DFT results

Q: What does DFT-r2SCAN give for AuGeP in C2?
A: The powder SHG coefficient is 162 pm/V, the largest nonlinear optical coefficient d with fundamental and second harmonic polarised in the same direction is 276 pm/V and the nonlinear optical Miller delta δM is 0.024 pm/V.

Task: estimate the DFT-r2SCAN result for SnGaBaH in P3m1.
Answer: rms vibrational amplitude of barium in the c direction at 298 K 0.113 Å, r.m.s. amplitude of thermal vibration of Ba transverse to the c-axis at T = 298 K 0.100 Å, rms vibrational amplitude of gallium in the c direction at 298 K 0.115 Å, r.m.s. amplitude of thermal vibration of Ga transverse to the c-axis at T = 298 K 0.095 Å, rms vibrational amplitude of tin in the c direction at 298 K 0.108 Å and r.m.s. amplitude of thermal vibration of Sn transverse to the c-axis at T = 298 K 0.091 Å